Computed values

4H-Ag [P6_3/mmc]
functional: WC
density of states within about 0.2 eV of the Fermi level: 0.269 states/eV per atom
mean Fermi velocity: 13.81 10⁵ m/s
shear modulus (Hill average): 31.26 GPa
Young's modulus (Hill average): 85.97 GPa
elastic constant C11: 155.3 GPa
elastic constant C12: 107.1 GPa
experiment: Ag (Fm-3m): shear modulus 28 GPa (single crystal); Ag (fcc, Fm-3m): Young's modulus 81 GPa (293 K)

La2NiAlO6 [P4/mmm]
functional: DFT-PBE
density of states within about 0.2 eV of the Fermi level: 0.100 states/eV per atom
spin polarisation near the Fermi level: 2.42 %

CuO [P4_2/mmc], -2.4% biaxial strain in the (001) plane
functional: DFT-PBEsol
density of states within about 0.2 eV of the Fermi level: 0.559 states/eV per atom
mean Fermi velocity: 3.020 10⁵ m/s
energy relative to the unstrained cell: 8.073 meV/atom
mean in-plane stress, positive in tension: -4.780 GPa

Pt2NiSi6 [Immm]
functional: optB88-vdW
density of states within about 0.2 eV of the Fermi level: 0.293 states/eV per atom

1T-TaSe2 [P-3m1]
functional: r²SCAN+rVV10
density of states within about 0.2 eV of the Fermi level: 0.518 states/eV per atom
mean Fermi velocity: 5.205 10⁵ m/s

HfV2O6 [C222], spins ferromagnetic
functional: DFT (LDA)
density of states within about 0.2 eV of the Fermi level: 0.359 states/eV per atom
spin polarisation near the Fermi level: 53.25 %
largest spin moment on one atom: 0.642 μB

MoCrB2 [I4_1md]
functional: LAK
density of states within about 0.2 eV of the Fermi level: 0.425 states/eV per atom

TiNi [P-6m2]
functional: WC
density of states within about 0.2 eV of the Fermi level: 1.351 states/eV per atom
mean Fermi velocity: 2.188 10⁵ m/s

RuCoNiSi6 [Imm2], +4.5% shear strain between [100] and [001]
functional: DFT (LDA)
density of states within about 0.2 eV of the Fermi level: 0.343 states/eV per atom
energy relative to the unstrained cell: 3.362 meV/atom
shear stress: 1.775 GPa

ZrTa2TiSi4 [Pmmm], at 3 GPa
functional: revPBE
density of states within about 0.2 eV of the Fermi level: 0.473 states/eV per atom

VGe2Sb [R3m]
functional: DFT (LDA)
density of states within about 0.2 eV of the Fermi level: 0.763 states/eV per atom
mean Fermi velocity: 2.484 10⁵ m/s

ZrNb2N3 [Immm], +2.4% biaxial strain in the (100) plane, other dimensions held
functional: LDA (VWN)
density of states within about 0.2 eV of the Fermi level: 0.396 states/eV per atom

SrCaCr2Bi4 [P4mm]
functional: DFT (LDA)
remark: not the ground state; doubtful
density of states within about 0.2 eV of the Fermi level: 0.500 states/eV per atom

Ba2TiTaO6 [P4/mmm], -1% biaxial strain in the (001) plane
functional: DFT-PBE
density of states within about 0.2 eV of the Fermi level: 0.236 states/eV per atom
energy relative to the unstrained cell: 3.342 meV/atom
mean in-plane stress, positive in tension: -3.672 GPa

Si2C3 [R3m]
functional: SCAN
density of states within about 0.2 eV of the Fermi level: 0.092 states/eV per atom

MoTiN2 [R3m]
functional: DFT-PBEsol
density of states within about 0.2 eV of the Fermi level: 0.544 states/eV per atom
mean Fermi velocity: 2.403 10⁵ m/s
Drude plasma energy (mean over directions): 2.357 eV
Drude plasma energy (in the basal plane): 2.539 eV
resistivity times mean free path, ρλ (mean over directions): 27.61 10⁻¹⁶ Ω m²
resistivity times mean free path, ρλ (in the basal plane): 24.88 10⁻¹⁶ Ω m²